Simulation summary

| crystal | system | method | remark | result |
|---|---|---|---|---|
| AlMe2Cl adsorbed on hydroxylated anatase TiO2(001), with 4.7 terminal OH per nm² | adsorbed without dissociation, 0.78/nm² | HSE06-D3//r2SCAN+rVV10 | not checked against measurements; the real surface's reconstruction is left out; at best metastable, as a reacted form is lower in r2SCAN+rVV10 | E_ads (vs. ½ [AlMe2Cl]2) -1.08 eV |
| gas-phase dissociation Ru(acac) → Ru + acac | acac: acetylacetonato | B2GP-PLYP-D3(BJ)//ωB97X-D3(BJ) | not checked against measurements; a ground state's spin is unsure; an atom's spin-orbit lowering may be too small | BDE at 0 K 3.38 eV |